amorphous 37.7SnO$_{2}$·18.2In$_{2}$O$_{3}$·32.5ZrO$_{2}$·11.7Ga$_{2}$O$_{3}$ by r2SCAN+rVV10 (remark: a learned potential made the glass) → constant-volume specific heat (harmonic approximation, 500 K) 0.475 J g⁻¹ K⁻¹, constant-volume specific heat (harmonic approximation, 600 K) 0.491 J g⁻¹ K⁻¹
a-As$_{13}$Se$_{56}$S$_{31}$ by r2SCAN+rVV10 (remark: a learned potential made the glass) → constant-volume specific heat (harmonic approximation, 100 K) 0.254 J g⁻¹ K⁻¹, constant-volume specific heat (harmonic approximation, 150 K) 0.307 J g⁻¹ K⁻¹, constant-volume specific heat (harmonic approximation, 200 K) 0.336 J g⁻¹ K⁻¹, constant-volume specific heat (harmonic approximation, 250 K) 0.353 J g⁻¹ K⁻¹, constant-volume specific heat (harmonic approximation, 300 K) 0.363 J g⁻¹ K⁻¹, constant-volume specific heat (harmonic approximation, 400 K) 0.374 J g⁻¹ K⁻¹
a-Si$_{44}$Se$_{56}$ by r2SCAN+rVV10 (remark: a learned potential made the glass) → constant-volume specific heat (harmonic approximation, 500 K) 0.419 J g⁻¹ K⁻¹, constant-volume specific heat (harmonic approximation, 600 K) 0.425 J g⁻¹ K⁻¹
amorphous Si78Ge12Al10 oxide by r2SCAN+rVV10 (remark: a learned potential made the glass) → constant-volume specific heat (harmonic approximation, 500 K) 0.901 J g⁻¹ K⁻¹, constant-volume specific heat (harmonic approximation, 600 K) 0.959 J g⁻¹ K⁻¹
a-La$_{0.54}$Y$_{0.24}$Al$_{0.22}$O$_{0.766}$N$_{0.49}$ by r2SCAN+rVV10 (remark: a learned potential made the glass) → constant-volume specific heat (harmonic approximation, 100 K) 0.177 J g⁻¹ K⁻¹, constant-volume specific heat (harmonic approximation, 150 K) 0.252 J g⁻¹ K⁻¹, constant-volume specific heat (harmonic approximation, 200 K) 0.307 J g⁻¹ K⁻¹, constant-volume specific heat (harmonic approximation, 250 K) 0.345 J g⁻¹ K⁻¹, constant-volume specific heat (harmonic approximation, 300 K) 0.372 J g⁻¹ K⁻¹, constant-volume specific heat (harmonic approximation, 400 K) 0.405 J g⁻¹ K⁻¹
amorphous Si36Ge28Se36 by r2SCAN+rVV10 (remark: a learned potential made the glass) → constant-volume specific heat (harmonic approximation, 100 K) 0.228 J g⁻¹ K⁻¹, constant-volume specific heat (harmonic approximation, 150 K) 0.295 J g⁻¹ K⁻¹, constant-volume specific heat (harmonic approximation, 200 K) 0.336 J g⁻¹ K⁻¹, constant-volume specific heat (harmonic approximation, 250 K) 0.361 J g⁻¹ K⁻¹, constant-volume specific heat (harmonic approximation, 300 K) 0.378 J g⁻¹ K⁻¹, constant-volume specific heat (harmonic approximation, 400 K) 0.396 J g⁻¹ K⁻¹
amorphous 36.1Al$_{2}$O$_{3}$·63.9HfO$_{2}$ by r2SCAN+rVV10 (remark: a learned potential made the glass) → constant-volume specific heat (harmonic approximation, 100 K) 0.136 J g⁻¹ K⁻¹, constant-volume specific heat (harmonic approximation, 150 K) 0.216 J g⁻¹ K⁻¹, constant-volume specific heat (harmonic approximation, 200 K) 0.284 J g⁻¹ K⁻¹, constant-volume specific heat (harmonic approximation, 250 K) 0.338 J g⁻¹ K⁻¹, constant-volume specific heat (harmonic approximation, 300 K) 0.379 J g⁻¹ K⁻¹, constant-volume specific heat (harmonic approximation, 400 K) 0.435 J g⁻¹ K⁻¹
amorphous 52.9SiO$_{2}$·25.7Al$_{2}$O$_{3}$·21.3Y$_{2}$O$_{3}$ by r2SCAN+rVV10 (remark: a learned potential made the glass) → constant-volume specific heat (harmonic approximation, 100 K) 0.224 J g⁻¹ K⁻¹, constant-volume specific heat (harmonic approximation, 150 K) 0.353 J g⁻¹ K⁻¹, constant-volume specific heat (harmonic approximation, 200 K) 0.460 J g⁻¹ K⁻¹, constant-volume specific heat (harmonic approximation, 250 K) 0.545 J g⁻¹ K⁻¹, constant-volume specific heat (harmonic approximation, 300 K) 0.613 J g⁻¹ K⁻¹, constant-volume specific heat (harmonic approximation, 400 K) 0.710 J g⁻¹ K⁻¹